DFT results

Compound & Symmetry & System & Theory & Result \\
\hline
monoclinic ordered Hf$_{0.5}$Zr$_{0.5}$GeO$_{4}$ & Cm & 10 GPa & r2SCAN & lowest optical phonon at the zone centre (negative if imaginary) 87.80 cm⁻¹; mean electronic relative permittivity 3.870; long-wavelength refractive index (mean over directions) 1.967 \\
tetragonal IrRhTi$_{4}$ & P4/mmm & - & PBEsol & lowest optical phonon at the zone centre (negative if imaginary) 102.0 cm⁻¹; resistivity from phonons at 300 K (in the basal plane) 8.464 μΩ cm; resistivity from phonons at 300 K (along c) 14.98 μΩ cm; electron-phonon coupling constant λ 0.150; electrons' mean free path at 300 K 16.00 nm \\